Calculated properties

Q: What does HSE06 with r²SCAN's spin-orbit shift give for PbI2 on In2Se3-up?
A: The theoretical lower sheet's gap is 1.50 eV and the theoretical upper sheet's gap is 2.54 eV.

Q: What does HSE06 with r²SCAN's spin-orbit shift give for the PtSeTe/PtSeS vdW heterojunction?
A: The theoretical lower sheet's gap is 2.11 eV and the theoretical upper sheet's gap is 1.13 eV.

Task: estimate the HSE06 with r²SCAN's spin-orbit shift result for the WSe2/In2Se3-tet vdW heterojunction.
Answer: theoretical lower sheet's gap 1.50 eV and theoretical upper sheet's gap 1.72 eV

Task: estimate the HSE06 with r²SCAN's spin-orbit shift result for CH on WS2.
Answer: theoretical lower sheet's gap 2.04 eV and theoretical upper sheet's gap 4.32 eV

Q: What does HSE06 with r²SCAN's spin-orbit shift give for the SnS2/GeH vdW heterojunction (remark: unreliable, as it has next to no gap)?
A: The theoretical lower sheet's gap is 1.95 eV and the theoretical upper sheet's gap is 2.46 eV.

Task: estimate the HSE06 with r²SCAN's spin-orbit shift result for the WSi2N4/PbI2 vdW heterojunction.
Answer: theoretical lower sheet's gap 2.54 eV and theoretical upper sheet's gap 2.73 eV

Task: estimate the HSE06 with r²SCAN's spin-orbit shift result for the HfSSe/MoSSe vdW heterojunction.
Answer: theoretical lower sheet's gap 1.94 eV and theoretical upper sheet's gap 1.41 eV

Q: What does HSE06 with r²SCAN's spin-orbit shift give for MoTeS on HfS2?
A: The theoretical lower sheet's gap is 2.01 eV and the theoretical upper sheet's gap is 1.49 eV.